First-principles data

r²SCAN+rVV10 run on monoclinic EuSb₂F₁₂ in C2, monoclinic finished: partial DOS of Eu 5d states at E_F per eV and Eu atom = 0.002, partial DOS of Eu 4f states at E_F per eV and Eu atom = 2.60, partial DOS of Sb 5s states at E_F per eV and Sb atom = 0.018, partial DOS of Sb 5p states at E_F per eV and Sb atom = 0.001, partial DOS of F 2p states at E_F per eV and F atom = 0.003
HSE06 run on rhombohedral Mg₂CdOsO₆ in R3, rhombohedral finished: computed band gap E_g = 0.69 eV
r²SCAN run on CoNiB2 in Amm2 finished: bare Drude plasma energy = 3.16 eV, lowest plasmon energy = 10.22 eV, solar absorptance of an opaque sample = 46 %, T_lum (film thickness 10 nm) = 19 %, hyperbolic bandwidth = 0.00 eV, average interband dielectric loss factor ε″ over the 800–2500 nm band = 29
r²SCAN run on PmCuOS in P4/nmm finished: electron effective mass in the ab plane = 0.35 m_e, electron effective mass along c = 0.58 m_e
r²SCAN+rVV10 run on triclinic C₄H₁₂N₆O₃ in P-1, triclinic finished: energy spacing of the two uppermost valence bands = 0.09 eV
r²SCAN+rVV10 run on tetragonal Al₂AsSe₄ in P4/nnc, tetragonal finished: avg. Bader charge (Al) = 2.22 e, avg. Bader charge (As) = 0.50 e, avg. Bader charge (Se) = -1.24 e
r²SCAN run on La3Ni2Ru4 in P-1 finished: partial DOS of La 5d states at E_F per eV and La atom = 0.26, partial DOS of La 4f states at E_F per eV and La atom = 0.056, partial DOS of Ni 3d states at E_F per eV and Ni atom = 0.52, partial DOS of Ru 4d states at E_F per eV and Ru atom = 0.92
r²SCAN shifted to the HSE06 gap run on monoclinic LiPdF₅ in C2/c, monoclinic finished: refractive index n at 589 nm for polarisation normal to (100) = 1.78, index of refraction along b at a wavelength of 589 nm = 1.78, n (E ∥ c, λ = 589 nm) = 1.93
r²SCAN run on Ni15AlSn4 in P4/mmm finished: avg. Bader charge (Ni) = -0.29 e, avg. Bader charge (Al) = 1.98 e, avg. Bader charge (Sn) = 0.58 e
r²SCAN+rVV10 run on rhombohedral SrCaSe₂ in R-3m, rhombohedral finished: ΔH_f = -2.35 eV atom⁻¹
r²SCAN run on La3Rh2In3Ge in P-62m finished: absorption cross section per particle volume (C_abs/V) for a small sphere immersed in water, 400 to 700 nm = 13 μm²/μm³, absorption cross section per particle volume (C_abs/V) for a small sphere immersed in water, 700 to 1350 nm = 4.7 μm²/μm³
r²SCAN run on monoclinic MgAg₃In in P2₁/c, monoclinic finished: avg. Bader charge (Mg) = 1.55 e, avg. Bader charge (Ag) = -0.52 e, avg. Bader charge (In) = 0.02 e
r²SCAN+U run on orthorhombic Ba₂Tb₂Mn₄O₁₁ in Ibam, orthorhombic finished: avg. Bader charge (Ba) = 1.56 e, avg. Bader charge (Tb) = 2.20 e, avg. Bader charge (Mn) = 1.77 e, avg. Bader charge (O) = -1.33 e
r²SCAN run on Ca3SbO6 in C2/m finished: Drude plasma energy ħΩ_p = 0.65 eV, rms electron group velocity at E_F = 1.32 ×10⁵ m/s, ρλ = 168 ×10⁻¹⁶ Ω m², min. plasma freq. = 0.38 eV, largest principal value of ω_p = 0.84 eV, resistivity scaling figure of merit ρλ for the best axis = 109 ×10⁻¹⁶ Ω m²
r²SCAN run on tetragonal La₆FeNiIn₂ in I4mm, tetragonal finished: Drude plasma energy ħΩ_p = 3.64 eV, rms electron group velocity at E_F = 3.99 ×10⁵ m/s, ρλ = 15.9 ×10⁻¹⁶ Ω m², min. plasma freq. = 3.58 eV, largest principal value of ω_p = 3.66 eV, resistivity scaling figure of merit ρλ for the best axis = 15.8 ×10⁻¹⁶ Ω m²
r²SCAN run on tetragonal Cu₅Zn₄ in I4/mmm, tetragonal finished: bare Drude plasma energy = 9.44 eV, lowest plasmon energy = 11.80 eV, localised surface plasmon Q factor (−ε_1/ε_2) for 633 nm light = 4.2, solar absorptance of an opaque sample = 17 %, T_lum (film thickness 10 nm) = 43 %, hyperbolic bandwidth = 0.00 eV
r²SCAN run on orthorhombic Hf₃SnB in Cmcm, orthorhombic finished: number of electrons in occupied 2p states per B atom = 2.6, band center ε_2p − E_F of occupied B states = -2.34 eV
r²SCAN run on trigonal La₃CuAl₂O₉ in P-3m1, trigonal finished: conduction-band density-of-states effective mass = 2.1 m_e, N_C (300 K) = 7.5e+19 cm⁻³, ΔE to next CB (same spin) = 0.23 eV, hole effective mass = 1.7 m_e, density-of-states mass m_d* for holes = 3.5 m_e, valence-band effective DOS at 300 K = 1.6e+20 cm⁻³
r²SCAN run on tetragonal RhZnSn in P4/nmm, tetragonal finished: number of electrons in occupied 5p states per Sn atom = 2.6, band center ε_5p − E_F of occupied Sn states = -3.64 eV
r²SCAN+rVV10 run on monoclinic C₅H₁₃ClN₂O in P2₁, monoclinic finished: shortest H–N distance = 1.01 Å, shortest C–H distance = 1.09 Å, shortest C–O distance = 1.24 Å, shortest H–Cl distance = 2.16 Å
r²SCAN shifted to the HSE06 gap run on tetragonal Na₂AgNbS₄ in I-42m, tetragonal finished: real part of the refractive index at 589 nm with the electric field perpendicular to c = 2.76, n (E ∥ c, λ = 589 nm) = 2.85
r²SCAN+rVV10 run on monoclinic Y₄GeSb₂As in P2/m, monoclinic finished: partial DOS of As 4p states at E_F per eV and As atom = 0.13
r²SCAN+rVV10 run on Pb3SeS2 in C2/c finished: avg. Bader charge (Pb) = 1.02 e, avg. Bader charge (Se) = -0.95 e, avg. Bader charge (S) = -1.05 e
r²SCAN run on cubic Nb₆FeNi in Pm-3, cubic finished: antiferromagnetic ordering temperature = 353 K, mean-field transition temperature T_MF = 446 K, Curie-Weiss temperature θ_CW = -220 K, spin-wave bandwidth = 101 meV, maximum spin wave speed c_max = 40 km s⁻¹